First-principles data

[DFT-PBEsol] Ruddlesden-Popper Sr2TiO4 with 1 Zr for Ti in 4 formula units, stress-free, space group P4/m, the ideal Ruddlesden-Popper cell's axes a ≤ b, single domain at 0 K and fixed strain (remark: the same calculation in r2SCAN+rVV10 missed its lab check): mean static relative permittivity = 94.5, static dielectric tensor component εaa = 132, static dielectric tensor component εbb = 132, zero-frequency relative permittivity for E ∥ c = 19.6
[r2SCAN+rVV10] Ag (single atom) / free-standing pristine 1L 1T-ZrS2, where it lands (remark: this method missed its lab check): absolute out-of-plane displacement from the sheet mid-plane = 2.56 Å
[LAK + Landauer transport] Mo substituting for Si at the asymmetric 60° grain boundary (-9 3 4)/(-5 -1 20) in C11b MoSi2, lowest arrangement found, 3.32 antisite atoms per nm² (remark: the same calculation in r2SCAN missed its lab check on pure metals' clean boundaries; sensitive to the cell, as the crystal has few channels; may not be converged): specific resistance (resistance × area) = 33.7 fΩ m², 1 − T̄ for electrons incident from the (-9 3 4) grain (T̄ = mean transmission probability) = 77.7 %, 1 − T̄ for electrons incident from the (-5 -1 20) grain (T̄ = mean transmission probability) = 80.5 %, Landauer conductance per unit cross-sectional area = 0.02351 ×10¹⁵ S/m²
[ωB97X-D3(BJ)] gaseous TaCl4(acac), name: (acetylacetonato)tetrachlorotantalum: shortest Ta–Cl bond length (central atom to ligand) = 2.291 Å, max. central atom-ligand distance d(Ta-Cl) = 2.332 Å, distance between the central Ta atom and a coordinating O atom = 2.049 Å, smallest angle subtended at tantalum by two bonded chlorine atoms = 93 deg, max. bond angle Cl-Ta-Cl = 169 deg, θ_min(Cl–Ta–O) = 85 deg
[r2SCAN + a Boltzmann size-effect model] MnP-type PdSi in Pnma, (010) top surface, current in that plane and perpendicular to [100], single crystal with fully diffuse surfaces (remark: not checked against measurements; its bulk resistivity comes from a calculation that missed its lab check): ρ(295 K) of a square wire, w = h = 5 nm = 35.8 μΩ-cm, ρ(295 K) of a square wire, w = h = 10 nm = 26.9 μΩ-cm, ρ(295 K) of a square wire, w = h = 20 nm = 21.9 μΩ-cm
[r2SCAN-D4//ωB97X-D3(BJ)] gas-phase ion-pair formation e⁻ + Nb(NtBu)H → NbH⁻ + NtBu⁺ (rearranged) + e⁻ (remark: not checked against measurements; a ground state's spin is unsure): thermodynamic threshold energy at 0 K = 10.62 eV
[PBEsol on HSE06 geometries] α-quartz SiO2 in P3221, magnesium substituting for silicon neighboring arsenic substituting for silicon, charge 0, spin 1/2, about C1 symmetry, nucleus: Mg with 4 O at 1.81 to 1.92 Å, part of the defect, 1.9 Å from the atom with the most spin (remark: HSE06, which gave the structure, may spread the hole too far; the isotropic part lacks core polarization): ²⁵Mg isotropic hyperfine coupling constant = 3.31 MHz, axial component b of the ²⁵Mg hyperfine tensor (A∥ = A_iso + 2b) = 0.18 MHz
[HSE06 on r2SCAN geometries] amorphous indium gallium zinc oxide with an atomic ratio of In:Ga:Zn = 2:1:1, O atom (neighbours Ga at 2.04 Å (which has 5 O), In at 2.16 Å (4 O), In at 2.17 Å (7 O), In at 2.32 Å (6 O); 2.62 Å from the defect) at an O vacancy (charge +1; the missing O was bonded to 3 In and 1 Zn; nearest metals In at 1.9 Å, Zn at 2.2 Å, In at 2.3 Å, In at 2.4 Å and Ga at 3.3 Å) (remark: not checked against measurements; a learned potential made the glass; this form is never the stable one in HSE06): isotropic hyperfine interaction constant of the ¹⁷O nucleus = -83.0 MHz, principal ¹⁷O hyperfine coupling constant of smallest magnitude = -64.0 MHz, principal ¹⁷O hyperfine coupling constant of intermediate magnitude = -64.0 MHz, principal ¹⁷O HFCC (largest in magnitude) = -120 MHz
[RPBE on PBEsol geometries] Rh in Fm-3m, interstitial H at the 1/2⟨110⟩ 60° dislocation, Burgers vector 1/2⟨110⟩, line along ⟨110⟩, glide plane (111), one defect per 8.0 Å of line (remark: the same calculation in r2SCAN missed its lab check in other metals): defect–dislocation binding energy, positive for attraction = 0.21 eV
[transition-state theory on rev-vdW-DF2//r2SCAN+rVV10] clean Ru(0001) surface, reaction C6H15O3Si* + H2O → Si(nPr)(OMe)3 + OH* at a full inhibitor layer of trimethoxy(propyl)silane (bound by Si(nPr)(OMe)3 → SiC6H15O3* + ½ H2; 1.9 per nm²), 1.57 nm² cell, gas at 10 Pa (remark: r2SCAN+rVV10 missed its lab check on layers' densities and losses): Arrhenius activation energy referenced to the adsorbed state at 250 °C = 0.83 eV, log10(k/s⁻¹) from the adsorbed state at 250 °C = 4.5, log10 kr (reverse reaction, kr in s⁻¹) at 250 °C = 1.0, Arrhenius desorption energy E_des of the gaseous product, T = 250 °C = 0.86 eV, log10(k_des/s⁻¹) of the gaseous product at 250 °C = 12.2, log10 of the reaction probability at 250 °C = -10.8
[r2SCAN + T-matrix and Boltzmann transport] diamond (C), substitutional hydrogen, charge -1, 2 unpaired electrons, H relaxed off the site, no free-carrier scattering, 1e20 defects/cm³, 300 K, relaxation-time approximation (remark: this method missed its lab check on dopants that give free carriers; leaves out scattering by the defect's spin or reorientation): frequency below which phonons contribute 50% of κL = 6.3 THz, phonon MFP at 50% thermal conductivity accumulation = 1200 nm
[CCSD(T)//ωB97X-D3(BJ)] gas-phase ion-pair formation e⁻ + GaMe(O2CH) → GaMe⁺ + O2CH⁻ + e⁻ (remark: not checked against measurements): thermodynamic threshold energy at 0 K = 7.57 eV
[r2SCAN+rVV10//rev-vdW-DF2] adsorbate layer of SiF on Mo3Si(110) with Si termination, 1.35 nm² cell (remark: not checked against measurements; at best metastable in rev-vdW-DF2; a forced packing, past saturation): adlayer formation energy per adsorbate at 14.0 nm⁻², from HF(g), SiH4(g) and H2(g) = -1.11 eV
[r2SCAN ΔSCF on r2SCAN+rVV10 geometries] OH-terminated amorphous Al2O3 (7.2 OH nm⁻²), N atom (bonded to H, C and N; donating an H bond to O) of intact adsorbed 1,2,4-triazole, coverage 0.90 per nm² (remark: not checked against measurements; one small patch, and a learned potential made the glass; the surface is metastable, as it has a lower form): core-level N 1s binding-energy shift (relative to N bonded to H, C and N in gaseous triazole) = -0.64 eV, initial-state part of the N 1s shift (relative to N bonded to H, C and N in gaseous triazole) = 0.47 eV, final-state (screening) part of the N 1s shift (relative to N bonded to H, C and N in gaseous triazole) = -1.11 eV
[a collision-limit estimate on r2SCAN-D4//PBE0-D3(BJ)] gas-phase reaction AlMe2 → AlMe + Me (remark: not checked against measurements): log10 of the upper limit to the high-pressure-limit rate constant (s⁻¹) at 200 °C = -5.3, log10 of the upper limit to the high-pressure-limit rate constant (s⁻¹) at 300 °C = -1.4, log10 of the upper limit to the high-pressure-limit rate constant (s⁻¹) at 400 °C = 1.3
[rev-vdW-DF2] solid In(C10H18NO2)2Cl (C10H18NO2 has SMILES CCOCCCN=C(C)C=C(C)[O-]), molecular crystal, space group P21/c, 4 formula units per primitive cell, hypothetical packing copied from the Ga analogue: intermolecular d_min(In···C) = 3.80 Å